gallium nitride (GaN), Be<sub>Ga</sub> defect, charge -1, no free-carrier scattering, averaged over directions by PBEsol (partly with r2SCAN force constants) + T-matrix and Boltzmann transport (remark: the same calculation in r2SCAN missed its lab check on dopants that give free carriers; the defect's scattering is probably a little low) -> 300 K lattice thermal conductivity at a defect density of 1E17 cm-3 224 W/(m K), lattice thermal conductivity at 300 K for a defect concentration of 1 × 10¹⁸ cm⁻³ 223 W/(m K), κ<sub>lat</sub>(300 K) at a defect concentration of 1×10¹⁹ cm⁻³ 209 W/(m K), lattice thermal conductivity at 300 K for a defect concentration of 1 × 10²⁰ cm⁻³ 151 W/(m K), lattice thermal conductivity κ<sub>L</sub> (300 K, 1e21 defects/cm³) 68.8 W/(m K)